DFT results

PBEsol run on LiPbBr3 (Pm-3m) finished: hole mass (harmonic mean over directions) = 0.127 m_e, shear modulus (Hill average) = 6.58 GPa, Young's modulus (Hill average) = 17.94 GPa, elastic constant C11 = 53.59 GPa, elastic constant C12 = 5.76 GPa